Calculated properties

r2SCAN run on rutile SnO2 (P42/mnm), Cl on O's site finished: minimum Cl–Sn interatomic distance in charge state +1 = 2.33 angstrom, distance of the Cl atom from the lattice site, charge +1 = 0.31 angstrom